Simulation summary

| Compound | Space group | Theory | Elastic constant (C11) [GPa] | Elastic constant (C12) [GPa] | Elastic constant (C13) [GPa] | Elastic constant (C22) [GPa] | Elastic constant (C23) [GPa] | Elastic constant (C33) [GPa] |
|---|---|---|---|---|---|---|---|---|
| Co2Ge3 | C2/c | r2SCAN meta-GGA | 238 | 89.6 | 120 | 145 | 105 | 218 |